According to HSE06, Sb2Te2O7 (#12) has a ρ_calc of 5.348 g/cm3, a cell parameter a of 8.103 Å, a b-axis lattice constant of 7.890 Å, a lattice constant c of 6.050 Å, an interaxial angle β in the conventional cell of 101.4 deg and an average nearest-neighbor distance around Sb (CN = 6) of 2.356 Å.
At the HSE06 level, the (001) surface of ZrF4 (P21/c) (11.5 Å film) shows a calculated E_g (direct) of 7.083 eV.
According to r2SCAN, Pd substituting for Ir in TiFeIrIn (F-43m) (1 in 8) has a density of states within about 0.4 eV of the Fermi energy of 0.715 states/eV per atom, a spin polarization near the Fermi level of -22.95 %, a total spin moment per cell of 14.13 μ_B and a largest local spin magnetic moment μ_spin of 2.547 μ_B.
According to AM05, the O(C) defect (next to 3 Hf and 3 Zr) in Zr2Hf2C3 (#2) (1 out of 12) has a density of states within about 0.4 eV of the Fermi energy of 0.353 states/eV per atom.
According to rVV10, a neutral S vacancy (next to 1 Re and 2 W) in W3ReS4Se4 (Pmm2) (24-atom cell) (remark: doubtful: the average over energy may be far from the value at the Fermi level itself, and can even change the other way) has a density of states within about 0.4 eV of the Fermi energy of 0.215 states/eV per atom.
According to r2SCAN, a neutral Ga vacancy in Ti5Fe4Ga (P4/mmm) (40-atom cell) has a density of states within about 0.4 eV of the Fermi energy of 0.464 states/eV per atom.
According to HSE06, the Na(K) defect in K3B6O10Br (#160) (1 out of 6) has a calculated width of the largest electronic gap close to E_F of 6.541 eV and a calculated energy gap between occupied and unoccupied states of 6.541 eV.
At the r2SCAN+rVV10 level, Mg substituting for Li in LiMnO4 (Cmcm) (1 in 8) shows a substitutional energy of -2.27 eV.
According to mBEEF, the (110) facet of NiPdHf (#107) (4.6 Å thick film) has a calculated E_gap of 0.00 eV.
At the r2SCAN+rVV10 level, the H(i)⁰ defect in Cs3SO4F (#215) (cell size N_atoms = 36) shows a total spin moment per cell of 1 μ_B.
At the HSE12 level, a neutral Sn vacancy (10-fold site) in Y3NiSn5 (P31m) (27-atom cell) shows a density of states within about 0.4 eV of the Fermi energy of 0.410 states/eV per atom.
According to r2SCAN, Sb substituting for Te (next to 1 Cd and 3 Zn) in MgCd2ZnTe4 (R3m) (1 in 16) (remark: doubtful: the moment doesn't fit the electron count, so bands are partly filled on this k-mesh) has a total spin moment per cell of 0.527 μ_B and a largest local spin magnetic moment μ_spin of 0.097 μ_B.